Task: estimate the SG4 result for Sc8P4SeS3 (Fmm2) (remark: doubtful: it includes the strain energy of another functional's geometry).
Answer: energy of mixing from Sc2PSe and Sc2PS in the Pmmn structure 3.390 meV/atom